| formula | symmetry | system | lab value | method | remark | result |
|---|---|---|---|---|---|---|
| ZnMn2O3 | No. 12 | - | - | hybrid DFT (HSE06) | - | calculated Eg^dir 1.96 eV |
| Cu3Al10Se17 | No. 5 | - | - | DFT (r2SCAN) | the magnetic order is undecided | net magnetization 0.03 μ_B/atom |
| MgHf(BO3)2 | R-3 | - | - | r²SCANh | - | net magnetization 0.00 μ_B/atom |
| V3AgZn2 | No. 67 | spin-unpolarized | - | DFT (r2SCAN) | - | cell volume per atom 14.1 Å³/atom |
| Ba2BiRuO6 | No. 194 | (10-10) face | - | DFT (r2SCAN) | - | specific surface energy 0.60 J/m² |
| YAlS3 | No. 15 | - | - | r²SCAN+rVV10 | - | shear modulus G 29 GPa; modulus of elasticity 75 GPa |
| Tb2CdS4 | No. 62 | (211) face | - | DFT (r2SCAN) | - | specific surface energy 0.74 J/m² |
| PbSc2O4 | No. 62 | - | - | DFT (r2SCAN) | - | ε∞ (r2SCAN) 5.62 |
| LiRh8CuIn10 | No. 83 | - | - | r²SCAN+rVV10 | - | enthalpy of formation -0.45 eV per atom |
| WMnB | No. 62 | - | - | DFT (r2SCAN) | - | cell volume per atom 10.6 Å³/atom |
| Ti8N7 | No. 212 | - | - | DFT (r2SCAN) | - | volumetric mass density 5.27 g/cm³; signed distance to the hull of all other phases (positive above) 4 meV/atom; cohesive energy 6.61 eV per atom; Fermi-level density of states 0.44 per eV per atom |
| h-BN-type ZnO | - | - | ZnO (phase not stated): band gap 3.37 eV (intrinsic ZnO) | DD-r²SCANH with spin-orbit coupling | - | calculated bandgap energy 3.57 eV |